DFT results

Interstitial potassium (K_i) diffusion in theta-Al2O3 (path: the lowest for long-range travel along one line, charge +1) was studied in PBEsol (remark: not checked against measurements), where its diffusion energy barrier equals 0.72 eV, its activation volume for migration (positive when the barrier increases with pressure) equals 3.0 Å³, its strain derivative of the migration barrier for biaxial strain in the (001) plane (tensile positive) equals -365 meV/% and its strain coefficient of the migration energy under uniaxial tension along [100] equals -128 meV/%.

Within r2SCAN, chromium diffusing by the vacancy mechanism in N1 Ti2 (P42/mnm, No. 136) (occupying the Ti lattice site, associated with a missing Ti atom) (remark: not checked against measurements; activation energies built on it missed their lab check) is found to have a migration energy in the (001) plane of 2.33 eV, an upper-bound activation energy for migration in three dimensions of 2.36 eV and a highest saddle-point energy for solute jumps, relative to the most stable solute–vacancy pair of 2.24 eV.